1. α-quartz silica, pair made of a Zr-for-Si substitution and a vacant Si site, charge 0, atom: O with 2 O at 1.44 to 1.48 Å and 1 Zr at 2.47 Å, part of the defect: HSE06 ΔSCF on r2SCAN geometries (remark: such values missed their lab check) core-level O 1s binding-energy shift (relative to the perfect crystal) 4.19 eV
2. atomic O adsorbed on bare GaSb(110), coverage 0.63 per nm²: rev-vdW-DF2//r2SCAN+rVV10 (remark: the same calculation in r2SCAN+rVV10 missed its lab check) adsorption energy (negative if bound) -4.90 eV, adsorption energy (against half a free O2 molecule) -1.82 eV
3. oxygen vacancy with incorporated nitrogen near the interface between amorphous Al2O3 and the amorphous InGaZn4O7 beneath it, 6.4 Å from interface 1 on the amorphous InGaZn4O7 side: TASK (remark: one site in one model; the glass itself may hold the carrier; includes a wider rearrangement of the stack; the same calculation in HSE06 missed its lab check) transition level above valence band of amorphous InGaZn4O7 (+3/+2) 0.65 eV, transition level above valence band of amorphous InGaZn4O7 (+2/+1) 0.59 eV, transition level above valence band of amorphous InGaZn4O7 (+2/-1) 0.49 eV, transition level above valence band of amorphous InGaZn4O7 (+1/-1) 0.44 eV
4. Ge dissolved interstitially in a-SiCN:H with 39% H, total charge 0, sample mean over the set of cells: HSE06 on r2SCAN geometries (remark: not checked against measurements; the glass is a bond-switching model; a lower path may be missing) barrier to migrate 10 Å from its lowest site 3.02 eV
5. amorphous ternary oxide containing indium and zinc in a mole ratio of 1 to 5, Zn atom (bonded to 4 O at 1.93 to 2.05 Å) (the highest in coupling of 3 such), pristine, quenched model 2: r2SCAN with semicore states (remark: such values missed their lab check; a learned potential made the glass; the sign means little, as η is near 1) quadrupole coupling C_Q of ⁶⁷Zn 26.6 MHz
6. bare Pt(111) slab, reaction MoCl5 → MoCl4* + Cl* at a full inhibitor layer of ethanol (bound by EtOH → C2H5O* + ½ H2; 4.2 per nm²), slab cell with a surface area of 1.67 nm²: rev-vdW-DF2//r2SCAN+rVV10 (remark: not checked against measurements; the reference layer relaxed to a lower form) reaction energy (from the separated reactants to the adsorbed products) -0.72 eV
7. a-Si3N4 slab terminated by NH2 (4.3 nm⁻²) and NH (4.3 nm⁻²), reaction [C2H4S2]H* + HfCl4 → [C2H4S2]HfCl3* + HCl at a full inhibitor layer of 1,2-ethanedithiol (bound by ethanedithiol + NH2* → C2H5S2* + NH3; 3.4 per nm²), less one molecule per cell,, A = 1.16 nm², P = 10 Pa: transition-state theory on rev-vdW-DF2//r2SCAN+rVV10 (remark: not checked against measurements; a lower path may exist; its edge-sharing tetrahedra may be unusually reactive; one patch of a glass that a learned potential made; the reference layer relaxed to a lower form; the slab has a lower form; with estimated vibrations) log10 of the net rate per site in s⁻¹, ignoring competing reactions (150 °C) -4.3, log10 of the net rate per site in s⁻¹, ignoring competing reactions (250 °C) -3.5, log10 of the net rate per site in s⁻¹, ignoring competing reactions (350 °C) -3.0
8. interstitial H in amorphous In-Zn oxide (In:Zn = 1:2): HISS + transition-state theory with r2SCAN prefactors (remark: a learned potential made the glass; the activation energy is too high, to judge by measurements) standard deviation over samples of the activation energy of the defect's diffusivity (charge +1, 100 to 400 °C) 0.10 eV
9. amorphous InGaZnO4 (cooled at 3 K/ps), O atom (bonded to 1 In, 2 Ga and 1 Zn; 2.88 Å from the defect) at an O vacancy holding two H (charge +2; as one H on metal and a hydroxyl; the missing O was bonded to 3 In and 1 Zn; nearest metals In at 2.1 Å, In at 2.1 Å, In at 2.6 Å, Zn at 2.7 Å and Ga at 3.2 Å): LAK on r2SCAN geometries (remark: such values missed their lab check; a learned potential made the glass) quadrupole coupling C_Q of ¹⁷O -1.95 MHz
10. wurtzite cadmium sulphide [No. 186], Al interstitial, each chemical potential set to the energy per atom of the pure element: HSE06 (remark: a lower state may be missing; the guest may have taken a host atom's site; not checked against measurements) formation energy with Fermi level in mid gap 0.19 eV, most stable charge with Fermi level in mid gap 3 e, formation energy with Fermi level at valence band top (charge +3) -3.15 eV, formation energy with Fermi level at valence band top (charge +2) -1.57 eV, formation energy with Fermi level at valence band top (charge +1) 0.22 eV
11. dissociative electron attachment to gas-phase MoCl3Br yielding Br⁻ and MoCl3: r2SCAN-D4//ωB97X-D3(BJ) (remark: not checked against measurements) thermochemical threshold energy at 0 K -0.24 eV
12. ruthenium aluminide (RuAl) [No. 221], isolated 0.63 nm thick (110) slab, 3 layers of atoms, upper face decorated with ordered hydrogen adatoms (7.9 nm⁻²), J ∥ [1-10], T = 300 K: RPBE on rescaled r2SCAN geometries (remark: not checked against measurements; functionals differ widely on its moments) ballistic conductance per width (Fermi level shifted by -0.2 eV) 6.76 G₀/nm, ballistic conductance per width (Fermi level shifted by -0.1 eV) 5.89 G₀/nm, ballistic conductance per width (Fermi level shifted by +0.1 eV) 5.99 G₀/nm, ballistic conductance per width (Fermi level shifted by +0.2 eV) 5.74 G₀/nm